Simulation summary

Calculations on RuNiPtTi [F-43m] with PBEsol yield a ρ_calc of 12.24 g/cm3, a mean nearest-neighbor separation of 2.608 Å, a lattice constant a of 6.024 Å and a mean Ti-site bond distance (CN = 8) of 2.608 Å. With r2SCAN, we obtain for CrRu2MgZn [Pmmn] a calculated electronic band gap of 0.00 eV.